Computed values

At the r²SCAN on HSE06 geometries level, the complex formed by an O dopant on an As site and a Se dopant on an As site (OAs–SeAs) in zincblende gallium arsenide (charge +1, spin 1/2, about Cs symmetry, nucleus: As with 4 Ga at 2.45 to 2.47 Å, 10.24 Å from the atom with the most spin) (remark: this charge is never the stable one; rough, as it's sensitive to the k-mesh) shows a ⁷⁵As NQCC of -9.43 MHz.